When Ti3S5Se (space group R3) is calculated with HSE06+D3(BJ), the average volume per atom is 18.3 Å³/atom.

When NiIn2 (space group Fm-3m) is calculated with LDA, the C44 is 38.67 GPa, the Poisson's ratio from the Hill-averaged bulk and shear moduli is 0.321, the polycrystalline longitudinal sound velocity is 4.306 km s⁻¹, the shear sound speed (polycrystalline) is 2.212 km s⁻¹ and the θD^el is 278.5 K.